We ran DFT-r2SCAN on AuAs2 (space group C2/c) and found that its net magnetic moment μ is 0.00 μB/atom.
When HgTe (space group P3221, #154) is calculated with optB86b-vdW, the net magnetic moment μ is 0.00 μB/atom.
We ran r²SCANh on Ag16TiSi7S24 (space group P1) and found that its net magnetic moment μ is 0.00 μB/atom.
When LiNO3 (space group R-3c) is calculated with r²SCAN+rVV10, the net magnetic moment μ is 0.00 μB/atom.
When CuAl3P2Se2 (space group P-4m2, #115) is calculated with DFT-r2SCAN, the net magnetic moment μ is 0.00 μB/atom.
When Pr2Ni2In (space group P4/mbm) is calculated with DFT-r2SCAN (remark: 4f moments left out), the net magnetic moment μ is 0.00 μB/atom.
We ran r²SCANh on Ag7Cd4PdGe4S16 (space group P1, #1) and found that its net magnetic moment μ is 0.03 μB/atom.
We ran r²SCAN+rVV10 on Ba2Ga3Ge (space group Fmmm, #69) and found that its net magnetic moment μ is 0.00 μB/atom.
We ran r²SCAN+rVV10 on BiSbTe3 (space group R3m) and found that its net magnetic moment μ is 0.00 μB/atom.
We ran DFT-r2SCAN on Ta2Nb3Mo2 (space group I4/mmm, #139) and found that its net magnetic moment μ is 0.00 μB/atom.
When ordered Cd0.75Zn0.25S (space group P-43m, #215) is calculated with DFT-r2SCAN, the net magnetic moment μ is 0.00 μB/atom.
We ran r²SCAN+rVV10 on matteuccite (NaHSO4·H2O) and found that its net magnetic moment μ is 0.00 μB/atom.
We ran DFT-r2SCAN on Ho6NpO12 (space group R-3, #148) (remark: 4f moments left out; the magnetic order is undecided) and found that its net magnetic moment μ is 0.05 μB/atom.
We ran r²SCAN+rVV10 on Ag2Ga2TeSe3 (space group C2) and found that its net magnetic moment μ is 0.00 μB/atom.
When CoSbS (space group Pbca) is calculated with r²SCAN+rVV10, the net magnetic moment μ is 0.00 μB/atom.
We ran DFT-r2SCAN on Y3Ni3Si (space group C2/m) and found that its net magnetic moment μ is 0.00 μB/atom.